Simulation summary

According to HSE, calcium- and vanadium-codoped wurtzite AlN, with 16.7% and 8.33% of cation sites occupied, respectively (stress-free, one quasi-random Al36Ca8V4N48 cell, single domain) (remark: the same calculation in r2SCAN+rVV10 missed its lab check) has a piezoelectric strain constant d33 of 8.1 pm/V, a piezoelectric strain constant d31 of -3.3 pm/V, a piezoelectric strain constant d15 of -4.2 pm/V and a d33,f of a substrate-clamped film along the c axis of 5.33 pm/V.
At the transition-state theory on optB88-vdW//r²SCAN+rVV10 level, the reaction HfCl4 → HfCl3* + Cl* at a full inhibitor layer of pyridine (bound by pyridine → C5H4N* + ½ H2; 4.7 per nm²) on Cu(111) (clean surface) (1.48 nm² cell, gas at 10 Pa) (remark: not checked against measurements; the inhibitors move aside, over an unknown barrier; the product can fall back, so it assumes a further step that takes 1 s; with estimated vibrations) shows a log10 of the net turnover frequency in s⁻¹ at 150 °C, neglecting competing reactions of -19.4, a log10 of the net turnover frequency in s⁻¹ at 250 °C, neglecting competing reactions of -18.0 and a log10 of the net turnover frequency in s⁻¹ at 350 °C, neglecting competing reactions of -17.0.
According to CCSD(T)//ωB97X-D3(BJ), the gas-phase dissociation MgEt2 → MgEt + C2H5 (remark: not checked against measurements) has a D_0 of 2.40 eV.
At the LAK level, KAu3Sn3 (Pmmn) (r2SCAN structure, axes a < b < c) shows a ρλ along the a axis at constant λ of 17.5 ×10⁻¹⁶ Ω m², a resistivity–mean free path product for transport along b, constant-λ approximation of 26.9 ×10⁻¹⁶ Ω m², a c-axis ρ₀λ figure of merit in the constant-mean-free-path approximation of 19.6 ×10⁻¹⁶ Ω m² and a resistivity-mean free path product ρλ in the constant-λ approximation (from the orientationally averaged conductivity) of 20.6 ×10⁻¹⁶ Ω m².
According to r²SCAN, La-doped, O-deficient tetragonal Hf0.5Zr0.5O2 (P42/nmc) with La on 6.25% of cation sites and compensating vacancies on 1.56% of O sites (clamped to the polar phase's (111) plane at -2% biaxial strain, in its own lowest orientation, one quasi-random Hf15Zr15La2O63 cell) (remark: the same calculation in r2SCAN+rVV10 missed its lab check; the tetragonal cell is distorted, and is tetragonal only on average) has a tr(ε^S)/3 (static, relative) of 30.0, a zero-frequency out-of-plane permittivity, strain-clamped, with the fourfold axis roughly 55° from the film normal of 30.3, a smallest principal value of εr^S (static) of 19.1, an intermediate principal value of the clamped static dielectric tensor of 31.7 and a maximum principal static dielectric constant, strain-clamped of 39.2.
At the r²SCAN + T-matrix and Boltzmann transport level, lead replacing aluminum (PbAl) in 2H-AlN (charge +1, no free-carrier scattering, 1e20 defects/cm³) (remark: this method missed its lab check on dopants that give free carriers; the defect's scattering is probably a little low) shows a mean phonon-defect scattering rate τ⁻¹ at a frequency of 2 THz of 18 ns⁻¹, a mean phonon-defect scattering rate τ⁻¹ at a frequency of 3 THz of 890 ns⁻¹, a mean phonon-defect scattering rate τ⁻¹ at a frequency of 4 THz of 150 ns⁻¹, a mean phonon-defect scattering rate τ⁻¹ at a frequency of 6 THz of 61 ns⁻¹, a mean phonon-defect scattering rate τ⁻¹ at a frequency of 8 THz of 81 ns⁻¹ and a mean phonon-defect scattering rate τ⁻¹ at a frequency of 12 THz of 85 ns⁻¹.
At the scalar-relativistic Hartree-Fock level, the H + Cs system (two neutral atoms in free space) (lowest electronic state found, spin-unrestricted) (remark: unlike r2SCAN's) shows a Nα − Nβ at R = 0.2 Å of 0.00, a Nα − Nβ at R = 0.25 Å of 2, a Nα − Nβ at R = 0.7 Å of 2, a Nα − Nβ at R = 0.8 Å of 2 and a Nα − Nβ at R = 1.2 Å of 2.
At the r²SCAN+rVV10 level, the reaction O-H* + (O)2HfCl2* → (O)3HfCl* + HCl (later ligand exchange; following O-H* + HfCl4 → O-HfCl3* + HCl and then O-H* + O-HfCl3* → (O)2HfCl2* + HCl; the grafted Hf is bonded to three O of the surface; one surface proton has also moved) on hydroxylated m-HfO2(001), OH_br density = 7.6 nm⁻² (br = bridging) (1.06 nm² cell) (remark: this method missed its lab check on barriers; may be largely strain; the saddle may be that of another motion) shows an activation energy of 1.56 eV, a reverse activation barrier with an intermediate as starting state of 0.46 eV and an overall energy barrier including desorption (largest rise from any state to a later one) of 1.88 eV.
At the r²SCAN-D4//ωB97X-D3(BJ) level, the gas-phase DEA reaction TaO2F + e⁻ → TaOF + O⁻ (remark: not checked against measurements) shows a thermodynamic threshold energy at 0 K of 5.45 eV.
At the r²SCAN molecular dynamics level, one impact of a neutral 15 eV Ar atom on monolayer of MoS2 (incident along the normal, on a line that passes 1.44 Å from S at the top and 1.89 Å from S at the top, slab at 0 K, at the moment of the greatest force on the projectile) (remark: one trajectory, not a mean) shows a force experienced by the projectile of 12.5 eV/Å, a separation between the projectile and its nearest S neighbour of 2.01 angstrom, a projectile depth d below the host's uppermost atom (d < 0 above it) of -1.00 angstrom and a projectile's kinetic energy of 5.85 eV.
According to RPBE//rev-vdW-DF2, MoO(CH2CHCH2) adsorbed on Mo(111) (remark: the same calculation in rev-vdW-DF2 missed its lab check) has an energy of formation from Mo(s), CH4(g), H2O(g) and H2(g) of 1.59 eV.
At the harmonic transition-state theory on RPBE//rev-vdW-DF2 level, the formation of MoI2* and N* from MoNI2* on the Mo/N-terminated β-Mo2N(001) slab (remark: only an estimate, as no saddle converged) shows a log10 of the forward rate constant in s⁻¹ at 200 °C of -0.5, a log10 of the forward rate constant in s⁻¹ at 300 °C of 1.7 and a log10 of the forward rate constant in s⁻¹ at 400 °C of 3.2.